Computed values

1. α-Sr₂CrO₄ [I4/mmm], element: Cr: PBEsol+U+V (U and V by linear response) largest magnetic moment on any atom calculated with PBEsol+U+V 1.71 μ_B
2. Co2Te3O8 [C2/c], element: Co: PBEsol+U+V (U and V by linear response) largest magnetic moment on any atom calculated with PBEsol+U+V 2.59 μ_B
3. Ni₂V₄O₉ [Cc], element: V: PBEsol+U+V (U and V by linear response) largest magnetic moment on any atom calculated with PBEsol+U+V 1.67 μ_B
4. TiNb₃S₆ [P6₃22], element: Ti: PBEsol+U+V (U and V by linear response) largest magnetic moment on any atom calculated with PBEsol+U+V 0.87 μ_B
5. Ni34Re3O40 [I4/mmm], element: Re: PBEsol+U+V (U and V by linear response) largest magnetic moment on any atom calculated with PBEsol+U+V 1.69 μ_B